{"compound": "the gas-phase dissociative electron attachment e⁻ + In(O2CH) → In⁻ + O2CH", "method": "CCSD(T)//ωB97X-D3(BJ)", "remark": "not checked against measurements; an atom's spin-orbit lowering may be too small", "thermochemical threshold at 0 K [eV]": 4.31}
{"compound": "Cl transfer to the surface (Si2Cl6* → SiCl2SiCl3* + Cl*) on the Si-terminated CoSi2(111) slab with a preadsorbed Co layer of 2.7 atoms nm⁻²", "system": "1.12 nm² cell", "method": "rev-vdW-DF2", "remark": "this method missed its lab check on clean surfaces' barriers; DFT didn't follow the whole path; the saddle is mainly another motion than the bond's breaking", "forward activation barrier from the adsorbed reactant [eV]": 0.04, "energy of the activated complex relative to the reactant in the gas phase [eV]": -1.05}
{"compound": "the gas-phase dissociative ionization e⁻ + GeCl2(NH3) → GeCl2⁺ + NH3 + 2 e⁻", "method": "CCSD(T)//ωB97X-D3(BJ)", "remark": "not checked against measurements", "thermochemical threshold at 0 K [eV]": 10.99}
{"compound": "amorphous Ga-Zn mixed oxide with a molar Ga-to-Zn ratio of 1:2", "system": "O atom (bonded to 2 Ga and 1 Zn; to 2 Ga and 2 Zn without the defect; 3.46 Å from the defect) at an O vacancy holding one H (charge -1; as H on metal; the missing O was bonded to 1 Ga and 3 Zn; nearest metals Zn at 1.5 Å, Zn at 1.6 Å, Zn at 1.8 Å, Zn at 2.0 Å and Zn at 3.3 Å)", "method": "r2SCAN", "remark": "not checked against measurements; a learned potential made the glass; metals trap two of the electrons, and in HSE06 such forms are almost never as stable as charge +1; without the cell's charged background, about 0.2 eV higher per unit of positive charge; with the core hole its sign may differ", "initial-state ΔBE(O 1s) vs. the O mean in the defect-free film [eV]": -0.04, "initial-state O 1s core-level shift (CLS) from the same atom's binding energy in the pristine structure [eV]": -0.06}
{"compound": "gas-phase reaction Co(EtCp)2 → Co(cyclo[C(CH2)CHCHCHCH])(EtCp) + CH3", "method": "a collision-limit estimate on r2SCAN-D4//PBE0-D3(BJ) with Lindemann falloff", "remark": "not checked against measurements; a ground state's spin is unsure", "log10(k_max / s⁻¹) at 300 °C in 100 Pa N2, with k_max an upper bound on the rate constant": -2.0}
{"compound": "4H-SiC", "space_group": "P63mc", "system": "As on Si's site next to N on C's site, 4H polytype, charge 0, on the Si site with 4 C at 1.88 to 1.89 Å and the C site with 4 Si at 1.88 to 1.90 Å", "method": "r2SCAN", "q_Bader(Si) averaged over 2 atoms 2.2 Å from the defect center [e]": 2.81, "QTAIM charge of a single Si atom 2.3 Å away from the defect centre [e]": 2.81, "q_Bader(C) averaged over 3 atoms 2.7 Å from the defect center [e]": -2.33, "QTAIM charge of a single C atom 2.9 Å away from the defect centre [e]": -2.70, "q_Bader(Si) averaged over 2 atoms 3.3 Å from the defect center [e]": 2.73, "q_Bader(C) averaged over 2 atoms 3.5 Å from the defect center [e]": -2.75}
{"compound": "BBr3 adsorbed on W(110)", "method": "detailed balance with unit sticking on optB88-vdW//rev-vdW-DF2", "remark": "the same calculation in rev-vdW-DF2 missed its lab check on binding energies; some starts fell apart, so it may be short-lived", "log10 k_des(200 °C) in s⁻¹": 8.5, "log10 k_des(300 °C) in s⁻¹": 9.8, "log10 k_des(400 °C) in s⁻¹": 10.7}
{"compound": "C at the Σ11 (113)[1-10] symmetric tilt grain boundary in fcc Ir", "system": "most stable interstitial site, one solute atom per 0.86 nm²", "method": "r2SCAN", "remark": "this method missed its lab check", "segregation energy relative to an interstitial site in bulk Ir (negative = favorable segregation) [eV]": -0.56}
{"compound": "a-InGaZnO4 at a low density of 5.24 g/cm³", "system": "O atom (bonded to 1 In, 1 Ga and 1 Zn; 1.90 Å from the defect) at interstitial H (charge -1; as a hydroxyl; nearest metals Zn at 2.4 Å, Zn at 2.5 Å, Zn at 2.6 Å, In at 3.1 Å and Ga at 3.3 Å)", "method": "LAK on r2SCAN geometries", "remark": "such values missed their lab check; a learned potential made the glass; metals trap two of the electrons, and in HSE06 such forms are almost never as stable as charge +1; includes a lasting rearrangement of the glass", "¹⁷O QCC (C_Q) [MHz]": -3.40}
{"compound": "solid Al(C2H6Te)Br3 (C2H6Te has SMILES C[Te]C)", "system": "molecular crystal, space group Pbcm, 4 formula units per primitive cell", "method": "PBE0-D4//rev-vdW-DF2", "remark": "the same calculation in rev-vdW-DF2 missed its lab check on differences between like compounds", "E_sub (no ZPE or thermal corrections) [kJ mol⁻¹]": 111.5, "ΔH_sub(298 K) [kJ mol⁻¹]": 106.4, "dispersion component (D4) of the static energy of sublimation [kJ mol⁻¹]": 95.1}
{"compound": "titanium diboride", "space_group": "P6/mmm, hexagonal", "system": "glide on (01-11) with slip vector 1/3[11-2-3], between atomic planes 1.35 Å apart", "method": "r2SCAN", "magnitude of the slip vector [Å]": 4.419}
{"compound": "amorphous SiO2 surface bearing 4.1 OH groups per nm²", "system": "(cyclopentadienyl)tris(dimethylamido)hafnium adsorbed on a full inhibitor layer of methanesulfonic acid (bound by MeSO3H + OH* → CH3SO3* + H2O; 3.4 per nm²), less one molecule per cell,, 1.45 nm² cell", "method": "transition-state theory on optB88-vdW//r2SCAN+rVV10", "remark": "not checked against measurements; one patch of a glass that a learned potential made; the slab has a lower form; with estimated vibrations", "Arrhenius activation energy E_a,des for desorption of the intact molecule, T = 250 °C [eV]": 0.93, "log10 of the rate coefficient for molecular desorption in s⁻¹ at 150 °C": 8.0, "log10 of the rate coefficient for molecular desorption in s⁻¹ at 250 °C": 10.1, "log10 of the rate coefficient for molecular desorption in s⁻¹ at 350 °C": 11.6}
{"compound": "adsorbed GeH4 on amorphous HfO2 at an OH coverage of 6.7 groups per nm²", "system": "coverage 0.84 per nm², intact", "method": "r2SCAN+rVV10", "remark": "one small patch, and a learned potential made the glass", "adsorbate charge state from Bader charge analysis (net charge, electron gain negative) [e]": 0.01, "vacuum level shift ΔE_vac due to adsorption [eV]": -0.03}
{"compound": "clean molybdenum (110) surface", "system": "Mo(C6H6)2 adsorbed on a full inhibitor layer of acetylacetone (enol) (bound by Hacac → C5H7O2* + ½ H2; 3.3 per nm²), 1.54 nm² cell", "method": "r2SCAN+rVV10", "remark": "not checked against measurements; a structure isn't fully relaxed", "molecular adsorption energy (negative if bound) [eV]": -0.57}
{"compound": "the aqueous cleavage of the Zn-O bond of Zn(OH)(H2O)2-OSn(OH)3 (a cluster model of an oxide of In, Ga, Zn or Sn, such as IGZO or ITO) by acid hydrolysis with H3O⁺", "system": "3 further explicit waters, etchant at 1 mol/L, hydrolysis", "method": "ωB97M-V/C-PCM//B3LYP-D4", "remark": "this method missed its lab check; a structure keeps a stray imaginary mode; includes the metal's uptake of water; the metal may hold too few waters; forms with a further bridge, which can be much lower, were left out", "G(reactant complex) − G(separated reactants) at 25 °C [kJ mol⁻¹]": -150.1}
{"compound": "a-Si3N4 surface bearing 4.3 NH2 groups and 4.3 NH groups per nm²", "system": "reaction N-H* + MoCl5 → N-MoCl4* + HCl at a full inhibitor layer of acetylacetone (enol) (bound by Hacac + NH2* → C5H7O2* + NH3; 3.4 per nm²), 1.16 nm² cell, gas at 10 Pa", "method": "transition-state theory on r2SCAN+rVV10", "remark": "not checked against measurements; from a constrained structure, not a true saddle; its edge-sharing tetrahedra may be unusually reactive; one patch of a glass that a learned potential made; the slab has a lower form; with estimated vibrations", "log10 of the prefactor of the reaction from the adsorbed state in s⁻¹ at 400 °C": 13.2, "log10 k_fwd (k_fwd in s⁻¹, adsorbed reactant) at 400 °C": -34.3}
{"compound": "amorphous In-Ga mixed oxide with a molar In-to-Ga ratio of 3:1", "system": "O atom (neighbours Ga at 1.86 Å (which has 3 O), In at 2.21 Å (6 O), In at 2.27 Å (5 O); 3.04 Å from the defect) at an O vacancy (charge +1; the missing O was bonded to 2 In and 1 Ga; nearest metals Ga at 1.8 Å, In at 2.5 Å, In at 2.6 Å, Ga at 2.9 Å and In at 3.6 Å)", "method": "r2SCAN", "remark": "not checked against measurements; a learned potential made the glass; it may ionize in a larger cell; this form is never the stable one in HSE06", "¹⁷O isotropic hyperfine coupling constant [MHz]": -44.7, "¹⁷O hyperfine principal value (smallest in magnitude) [MHz]": -32.9, "intermediate-magnitude ¹⁷O A-tensor principal component [MHz]": -33.4, "largest-magnitude principal value of the ¹⁷O hyperfine tensor [MHz]": -67.8}
{"compound": "Cl-passivated Si(001)-2×1", "system": "reaction BH3(g) + Cl* → BH2* + HCl(g) (exchange with a surface group; the two bonds swap partners) at a surface Si atom, 2.36 nm² cell", "method": "transition-state theory on rev-vdW-DF2//r2SCAN+rVV10", "remark": "not checked against measurements", "lg(r/s⁻¹) per vacant site for reaction from the gas phase at 400 °C and 1 Torr": -7.7, "lg(r/s⁻¹) per vacant site for reaction from the gas phase at 600 °C and 1 Torr": -5.3, "lg(r/s⁻¹) per vacant site for reaction from the gas phase at 800 °C and 1 Torr": -3.7, "lg(r/s⁻¹) per vacant site for reaction from the gas phase at 1000 °C and 1 Torr": -2.5}
{"compound": "bare (0001) surface of α-Al2O3", "system": "Cl atom (bonded to Al of the surface) of reacted GeCl4 (split into Cl3Ge (on Al and O) and Cl (on Al)), coverage 0.73 per nm²", "method": "HSE06 ΔSCF on r2SCAN+rVV10 geometries", "remark": "its lab check passed, but had no case like this; other products may be lower", "chlorine 2p3/2 ionisation energy referred to the adsorbate-free surface's vacuum level after calibration against a single measured line [eV]": 202.82}
{"compound": "gas-phase reaction GeH3(CF3) → GeH2 + CHF3", "method": "transition-state theory on ωB97M(2)//PBE0-D3(BJ)", "remark": "not checked against measurements", "log10 k_uni (s⁻¹) in the high-pressure limit at 200 °C": -15.8, "log10 k_uni (s⁻¹) in the high-pressure limit at 300 °C": -10.6, "log10 k_uni (s⁻¹) in the high-pressure limit at 400 °C": -7.0}
{"compound": "clean TiN(100)", "system": "reaction [C4H7O]* + Ru(chd)(CO)3 → [C4H7O]Ru(chd)(CO)2* + CO (Ru(chd)(CO)3 = tricarbonyl(1,3-cyclohexadiene)ruthenium) at a full inhibitor layer of butanal (bound by butanal → C4H7O* + ½ H2; 5.6 per nm²), 1.78 nm² cell, gas at 10 Pa", "method": "transition-state theory on r2SCAN+rVV10", "remark": "not checked against measurements; from a constrained structure, not a true saddle; its electronic state is in doubt; the final products' energy is unknown; with estimated vibrations", "log10(net TOF / s⁻¹) at 150 °C, without competing reactions": -53.5, "log10(net TOF / s⁻¹) at 250 °C, without competing reactions": -43.9, "log10(net TOF / s⁻¹) at 350 °C, without competing reactions": -37.3}
{"compound": "CO2 on Rh(211)", "method": "optB88-vdW//rev-vdW-DF2", "remark": "the same calculation in rev-vdW-DF2 missed its lab check", "adsorption energy ΔE_ads (exothermic negative) [eV]": -0.61, "E_f [H2O(g)/CH4(g)/H2(g) reference] [eV]": 1.26}
{"compound": "m-Hf0.5Zr0.5O2 (-101) slab in vacuum (P21/c, 8 cation layers)", "system": "Hf and Zr in alternate planes, with 2 H2O taken up on each face per 35 Å² cell", "method": "r2SCAN+rVV10", "remark": "not checked against measurements", "mean cation–H2O bond distance for 1-fold coordinated H2O at the surface [Å]": 2.29, "⟨q_Bader⟩ of μ_1-H2O at the surface [e]": 0.01}
{"compound": "reaction Mo(N(CH3)2)4(g) + 6 SiH2Cl2(g) → MoSi2(s) + 4 SiHCl3(g) + 4 CH3NCH2(g) + 6 H2(g)", "method": "optB88-vdW//rev-vdW-DF2", "remark": "this method missed its lab check, putting depositions too far uphill", "E_elec(products) − E_elec(reactants) [eV]": 1.88, "free energy change of the reaction at 200 °C, 1 bar of each gas [eV]": -3.08, "free energy change of the reaction at 300 °C, 1 bar of each gas [eV]": -3.95, "free energy change of the reaction at 400 °C, 1 bar of each gas [eV]": -4.82}
{"compound": "zinc telluride", "system": "silicon in an interstitial position", "method": "r2SCAN+rVV10 with HSE06 band edges", "remark": "a lower state may be missing; spin-orbit coupling matters here, and is left out; a charge may not be stable", "(0/−) CTL above the VBM [eV]": 1.70, "(0/−) CTL below the CBM [eV]": 0.63, "(−/2−) CTL above the VBM [eV]": 1.88, "(−/2−) CTL below the CBM [eV]": 0.44}
{"compound": "Ti-for-Al substitution at the coincidence-site-lattice interface of Al3Sc(111) with O-terminated α-quartz SiO2(0001)", "system": "most stable site, one solute atom per 0.87 nm², matched at 3:4 surface cells, rotated by 30°, SiO2 strained by 1.7% and 1.7%", "method": "r2SCAN", "remark": "an idealized interface, with no sites tried inside the SiO2; the partner has distorted; a lower structure may exist", "shortest Ti-O distance from the solute [Å]": 2.14, "shortest Ti-Al distance from the solute [Å]": 2.76, "shortest Ti-Si distance from the solute [Å]": 2.88, "on-site moment of the Ti solute by Hirshfeld population analysis [Bohr magnetons]": 1.60, "Voronoi volume V_V of solute Ti [Å³]": 17.9}
{"compound": "AlCl3 adsorbed on bare Re(0001)", "system": "coverage 0.95 per nm², intact", "method": "rev-vdW-DF2", "shortest bond from adsorbate Al to surface Re [Å]": 2.68}
{"compound": "Co4SnSb12", "space_group": "Im-3, cubic", "method": "r2SCAN", "unit-cell edge length a [Å]": 9.137}
{"compound": "cluster of 6 Ti atoms on Cu(111)", "system": "lowest form found, unreacted with the surface", "method": "PBEsol", "remark": "the same calculation in r2SCAN+rVV10 missed its lab check; a larger cell may hold a lower, longer shape", "E_b = [n E_adatom/slab − E_cluster/slab − (n − 1) E_slab]/n [eV]": 1.04, "detachment energy of one atom to an isolated adatom [eV]": 1.49, "energy per atom above the bulk-metal reference [eV]": 0.95, "binding energy per atom relative to free atoms (positive = bound) [eV]": 4.88, "ΔE of fission into supported clusters of size 4 and 2 [eV]": 1.68, "ΔE of fission into supported clusters of size 3 and 3 [eV]": 1.41}
{"compound": "AlH2Br on the γ-TiAl(110) surface terminated by Al", "method": "r2SCAN+rVV10//rev-vdW-DF2", "remark": "the same calculation in rev-vdW-DF2 missed its lab check; a bond is so stretched that an adsorbate may be little more than its pieces; the slab's lower magnetic state isn't used", "adsorption energy ΔE_ads (exothermic negative) [eV]": -2.42, "formation energy relative to Al(s), HBr(g) and H2(g) [eV]": -2.52}
{"compound": "second transition state in the aqueous cleavage of the Si-N bond of SiF3-NH2 (a cluster model of silicon nitride) by acid hydrolysis with H3O⁺", "system": "3 further explicit waters, etchant at 1 mol/L, associative path; at this point: H transfer", "method": "B3LYP-D4/C-PCM", "d(Si–N) for the bond to the leaving group [Å]": 1.762, "abs(ν_imag) [1/cm]": 831}
{"compound": "nickel monoaluminide", "space_group": "Pm-3m, cubic", "system": "antiphase boundary with (110) as its boundary plane, with a shift of 1/2[1-11], after sliding sideways from the ideal structure, under 3% tensile strain along the plane's normal, counting the work against that constant stress", "method": "r2SCAN", "remark": "rough", "normal displacement across the fault (positive for expansion) [Å]": 0.10}